Simulation summary

compound & symmetry & system & functional & surface energy γ [J m-2] \\
\hline
cubic garnet Nd$_3$Li$_3$Te$_2$O$_{12}$(110) & - & - & r2SCAN & 1.23 \\
Heusler AlPd$_2$Sc(111) & Fm$\bar{3}$m & - & LDA & 1.80 \\
La3Zn2Ga9 & Immm & (123) surface & r2SCAN & 0.80 \\
Ti$_5$Te$_4$(110) & I4/m & - & r2SCAN+rVV10 & 0.60 \\